Computed values

| Crystal | Symmetry | System | Method | DOS within ~0.4 eV of EF [states/eV per atom] |
|---|---|---|---|---|
| HfZrTaN3 | P3m1 | at 20 GPa | DFT-PBE | 0.343 |